With r2SCAN+rVV10//rev-vdW-DF2, we obtain for conversion of the ring species cyclo[C(CH3)(NCH3)N(CH3)SiH]* to cyclo[C(CH3)(NCH3)N(CH3)Si]* with release of H* onto Ni(111) (remark: the same calculation in rev-vdW-DF2 missed its lab check; no saddle was found on the path; the top lies below the separated reactants or products) an energy barrier of the proposed pathway from the adsorbed reactant of -0.01 eV.